First-principles data

hexagonal gallium mononitride, Ga-P pair (Ga_i–P_N), charge +3, Cs symmetry by r2SCAN → average distance between the defect P atom and 4 neighboring Ga atoms 2.260 Å, total spin magnetic moment 0 Bohr magnetons